| Formula | Symmetry | System | Theory | Average nearest-neighbor distance [Å] | avg. NN distance at the Au site (4 neighbors) [Å] |
|---|---|---|---|---|---|
| AuH4WNS4 | I-4, no. 82 | same cell size and shape as AgH4WNS4 | r2SCAN+D3(BJ) | 1.705 | 2.514 |